Calculated properties

FeCo4(10-11) surface [P-3m1], 8.5 Å thick / BEEF-vdW / net magnetic moment μ 1.86 Bohr magnetons per atom
La2Rh3CuGa4 [P-4m2], Pt replacing Rh (4-fold site), 16.7% Pt-doped / PBEsol / average DOS within approximately ±0.4 eV of the Fermi level 0.691 states/eV per atom
ZrMoN2(10-10) surface [P31m], 10.6 Å thick / r2SCAN / work function φ 3.41 eV
L12 PdCu3 [Pm-3m], Au substituting for Cu, 16.7% Au / HSEsol / average DOS within approximately ±0.4 eV of the Fermi level 0.206 states/eV per atom
PdAuSb2(10-10) surface [P-3m1], 7.4 Å thick / WC / average DOS within approximately ±0.2 eV of the Fermi level 0.524 states/eV per atom
LaBiTe(1 0 0) surface [Pnma], 16.0 Å thick / PET-OMAD-S (machine-learned potential) / specific surface energy 0.82 J/m2
Ca2Zn2PS2Cl [Imm2] / OFR2 (remark: doubtful: it includes the strain energy of another functional's geometry) / energy relative to the composition-weighted average of Ca4PS2Cl and Zn4PS2Cl in their I4/mmm forms 41.99 meV per atom
Pd2Zn5, thin film exposing the (100) face, approximately 13 Å thick, with Li on the outermost Zn sites / PBEsol / mean nearest-neighbor separation 2.565 Å / out-of-plane distance between the outermost atoms 12.55 Å / first-neighbor distance from a substitutional site to the film's host atoms 2.586 Å